DFT-PBEsol run on orthorhombic Br2Cl3Cs3IRb3 in Cmm2, Te_Br, 1-in-6 replacement finished: ΔE_sub = 3.12 eV
DFT-PBEsol run on cubic AlC4Ga3Li4 in P-43m finished: bulk modulus B0 = 130 GPa